{"formula": "InGaZnO4 in a low-density amorphous state at 4.75 g/cm³", "case": "O atom (bonded to 2 In and 1 Zn at 1.93 to 2.18 Å), defect-free, melt-quenched sample 3", "xc": "r2SCAN with semicore states", "remark": "such values missed their lab check; a learned potential made the glass; the sign means little, as η is near 1", "¹⁷O quadrupolar coupling constant C_Q [MHz]": -4.19}